First-principles data

## interstitial O near the interface of amorphous Al2O3 on amorphous In3GaZn2O8, 2.3 Å into the amorphous Al2O3 from interface 1, bonded to 2 O at charge +2, bonded to 1 Al + 1 In + 1 Zn at charge -2, Fermi level at the VBM of amorphous In3GaZn2O8, against O2 molecules
HSE06 results
remark: one site in one model; the defect moves or rebonds away from this site; not checked against measurements
formation energy of the defect with charge q = 0: 1.49 eV

## Cu(CH3C(CH2)CH3) adsorbed on Al/Cu-terminated θ-CuAl2(101)
r²SCAN+rVV10//rev-vdW-DF2 results
remark: the same calculation in rev-vdW-DF2 missed its lab check
formation energy with Cu(s), CH4(g) and H2(g) as reference states: 2.91 eV

## Zn_Hf defect near the interface between amorphous HfO2 and the amorphous InGaZn4O7 beneath it, a-HfO2, 2.5 Å from interface 1, 7-fold O-coordinated site, EF = VBM of a-InGaZn4O7, μ referenced to hcp Zn and hcp Hf
HSE06 results
remark: one site in one model; not converged with the cell's size; a hybrid's energy for a metal is a doubtful reference; not checked against measurements
formation energy of the defect with charge q = +2: 5.65 eV

## CHCHC at Ni-terminated Ni2Si(100) (δ phase, b < a < c axis convention) precovered by 15.3 Si per nm², periodic surface cell of 1.05 square nanometres
r²SCAN+rVV10//rev-vdW-DF2 results
remark: the same calculation in rev-vdW-DF2 missed its lab check on clean surfaces
formation energy relative to CH4(g) and H2(g): 3.96 eV
change in adsorption energy relative to the clean surface (positive = weaker binding): 0.09 eV

## cyclo[CCHCHCHCHCH] adsorbed on Si-terminated tetragonal WSi2(112) precovered with 14.5 Si per nm², periodic surface cell of 1.24 square nanometres
optB88-vdW//rev-vdW-DF2 results
remark: the same calculation in rev-vdW-DF2 missed its lab check on clean surfaces; the surface itself rearranges; the layer rearranges into a lower form than its reference; the search may have missed a lower arrangement of the layer
formation energy relative to CH4(g) and H2(g): 5.41 eV
change in adsorption energy relative to the clean surface (positive = weaker binding): -0.08 eV

## HCO adsorbed on Al-terminated Ni2Al3(10-11)
r²SCAN+rVV10//rev-vdW-DF2 results
remark: the same calculation in rev-vdW-DF2 missed its lab check
ΔE_form with CH4, H2O and H2 gases as the energy reference: -0.06 eV

## SiH2I adsorbed on Si-terminated PtSi(011) (axes b < a < c) precovered with 3.8 CH3 per nm², periodic surface cell of 1.58 square nanometres
r²SCAN+rVV10//rev-vdW-DF2 results
remark: the same calculation in rev-vdW-DF2 missed its lab check on clean surfaces
ΔE_form with SiH4, HI and H2 gases as the energy reference: -1.96 eV
change in adsorption energy relative to the clean surface (positive = weaker binding): 0.03 eV

## N_O defect near the interface between amorphous Al2O3 and the amorphous InGa3Zn2O8 beneath it, 1.8 Å into the amorphous Al2O3 from interface 1, at a site bonded to 2 Al + 1 Ga, Fermi level at the VBM of amorphous InGa3Zn2O8, against N2 molecules and O2 molecules
HISS results
remark: one site in one model; not checked against measurements
formation energy of the defect with charge q = +1: 2.52 eV
formation energy of the defect with charge q = 0: 4.86 eV
formation energy of the defect with charge q = -1: 8.07 eV

## chlorine interstitial (Cl_i) in a-In-Ga-Zn-O with In:Ga:Zn = 4:1:1, at a site where it rests at charge -1 as a chloride ion, with Cl bonded to In at 2.60 Å, In at 2.77 Å, In at 2.85 Å, In at 2.87 Å, Fermi level at the conduction band minimum, against ½Cl2
r2SCAN results
remark: a learned potential made the glass; not checked against measurements; one site in one model
formation energy at charge -1: -0.52 eV

## near-interface V_Ga at HfO2/GaN(0001), GaN side of interface 1, 3.5 Å in, Ga-face GaN(0001) in contact with HfO2, bonded to 4 N, EF at VBM of GaN, against α-Ga
HISS results
remark: one site in one model; the defect moves or rebonds away from this site; includes a wider rearrangement of the stack; a hybrid's energy for a metal is a doubtful reference; not checked against measurements
formation energy of the defect with charge q = +3: 1.51 eV
formation energy of the defect with charge q = +2: 3.11 eV

## H interstitial near the interface of SiO2 on the (0001) and (000-1) faces of 4H-SiC, model 3, 3.1 Å into the amorphous SiO2 from interface 1, the Si face, (0001), of 4H-SiC against SiO2, bonded to 1 O at charge +1, bonded to 1 Si at charge -1, Fermi level at the VBM of 4H-SiC, against H2 molecules
HISS results
remark: one site in one model; not checked against measurements
formation energy of the defect with charge q = -1: 3.86 eV

## O interstitial in amorphous In-Zn-O (In:Zn = 1:3), site where it relaxes to a peroxide ion at charge 0, O bonded to Zn (1.98, 2.04, 2.42 Å) and its partner O to Zn (1.98, 2.04 Å), EF at the conduction band bottom, against ½O2
r2SCAN results
remark: a learned potential made the glass; not checked against measurements, and a related check on crystals missed; one site in one model; includes a lasting rearrangement of the glass
formation energy at charge -2: -0.39 eV